DFT results

## substrate-free ZrO2 film 5 cation layers thick, cut parallel to the (111) plane of the non-polar Pbcn crystal, indexed on a 5.0 × 5.6 × 5.2 Å cell, with 4 H2O taken up on each face per 48 Å² cell
LDA on r2SCAN+rVV10 geometries results
remark: not checked against measurements; the Pbcn crystal isn't quite a minimum; some molecules are loosely bound and turn easily; sensitive to the arrangement of H
vacuum-level difference ΔE_vac between the two sides (absolute value): 0.00 eV

## N vacancy near the interface of Si3N4 deposited on the polar faces of Al0.25Ga0.75N, 1.4 Å into the amorphous Si3N4 from interface 2, the N face, (000-1), of Al0.25Ga0.75N against Si3N4, at a site bonded to 3 Si
HISS results
remark: one site in one model; not converged with the cell's size; the same calculation in HSE06 missed its lab check
disproportionation energy U_eff for 2 D^q → D^(q+1) + D^(q−1), q = 0: -1.08 eV